With rSCAN, we obtain for YGa5N6 (P-3m1) a hole mass (harmonic mean over directions) of 0.987 m_e.
Calculations on tetragonal MgCu$_{2}$SnTe$_{4}$ (I$\bar{4}$) with PET-OMat-S (machine-learned potential) yield a bulk modulus of 42 GPa.